Computed values

HSE06+MBD-FI (on r2SCAN+rVV10's structures) gives CrHfTe$_4$ [P2/m, no. 10] (scheme: MBD-FI, parts: layers) an exfoliation energy in HSE06+MBD-FI of 18.44 meV/Å².
HSE06+MBD-FI (on r2SCAN+D4's structures) gives Bi$_2$OSe$_2$ [P4/nmm, no. 129] (scheme: MBD-FI, parts: layers) an exfoliation energy in HSE06+MBD-FI of 27.2 meV/Å².
HSE06+MBD-FI (on r2SCAN+D4's structures) gives 1T-HfS$_2$ [P$\bar{3}$m1, no. 164] (scheme: MBD-FI, parts: layers) an exfoliation energy in HSE06+MBD-FI of 13.7 meV/Å².
HSE06+MBD-FI (on r2SCAN+U+rVV10's structures) gives MnCrTeO$_6$ [P2$_1$2$_1$2, no. 18] (scheme: MBD-FI, parts: layers) an exfoliation energy in HSE06+MBD-FI of 21.4 meV/Å².
HSE06+MBD-FI (on r2SCAN+D4's structures) gives LiAgCl$_4$ [C2/c, no. 15] (scheme: MBD-FI, parts: layers) (remark: unreliable with an alkali metal) an exfoliation energy in HSE06+MBD-FI of 10.6 meV/Å².
HSE06+MBD-FI (on r2SCAN+rVV10's structures) predicts that O'-form P$_2$O$_5$ (scheme: MBD-FI, parts: layers) has an exfoliation energy in HSE06+MBD-FI of 33.2 meV/Å².
HSE06+MBD-FI (on r2SCAN+rVV10's structures) gives CrSe$_2$ [P$\bar{3}$m1, no. 164] (scheme: MBD-FI, parts: layers) an exfoliation energy in HSE06+MBD-FI of 26.64 meV/Å².
HSE06+MBD-FI (on r2SCAN+D4's structures) predicts that SbSe [Cmce] (scheme: MBD-FI, parts: layers) has an exfoliation energy in HSE06+MBD-FI of 26.5 meV/Å².
HSE06+MBD-FI (on r2SCAN+U+rVV10's structures) predicts that Ni$_5$(TeO$_3$)$_4$Br$_2$ [C2/c, no. 15] (scheme: MBD-FI, parts: layers) has an exfoliation energy in HSE06+MBD-FI of 21.3 meV/Å².
HSE06+MBD-FI (on r2SCAN+rVV10's structures) gives GeSb$_2$Te$_4$ [R3m, no. 160] (scheme: MBD-FI, parts: layers) an exfoliation energy in HSE06+MBD-FI of 17.2 meV/Å².
HSE06+MBD-FI predicts that sudovikovite (PtSe$_2$) (scheme: MBD-FI, parts: layers) has an exfoliation energy in HSE06+MBD-FI of 15.2 meV/Å².